crystal; space group; system; functional; remark; result
CdFeBr4; -; 2D sheet; DFT-LDA; -; magnetic moment 0.67 μB per atom
wurtzite mercuric sulfide; -; Cu atom occupying a Hg lattice site, 1 out of 18; GGA-PBE; -; ΔE_sub 0.34 eV
Zr2TiSnS8; -; sheet; vdW-DF-C09; -; E_vac − E_VBM 6.23 eV
Al3PAs2; P3m1; neutral P vacancy, 24-atom cell; HSE; doubtful; "total spin magnetic moment of the cell 0.500 μB; highest spin moment of any atom 0.036 μB"